Crystal	Space group	Theory	Wavenumber of the highest-lying longitudinal polar phonon [cm⁻¹]
monoclinic CH3N4NaO2	P21/c	r²SCAN and r²SCAN+rVV10	3692
hexagonal TlCu(CO3)(OH)	P63/m	r²SCAN+rVV10 and HSE06	3765
monoclinic In2Ba2O5	C2/m	r²SCAN	633
tetragonal CoK2CsO2	I4/mmm	r²SCAN and HSE06	786
monoclinic Ag2SiS3	Cc	r²SCAN	609
HgCdTe2	Cm	r²SCAN and r²SCAN+rVV10	157
tetragonal Be2TeS	I-42d	r²SCAN	578
cubic Zr2Y2O7	Fd-3m	r²SCAN	694